Within DFT-r2SCAN, substitutional Cu (on Si sites) at the Σ9 (221)[1-10] symmetric tilt grain boundary of cubic fluorite CoSi2 (Si substitutional site, 2.7 Å off the boundary plane, 1 solute/1.27 nm²) (remark: not checked against measurements) is found to have a ΔE_seg from a substitutional site in bulk CoSi2 (negative = attractive) of -0.17 eV.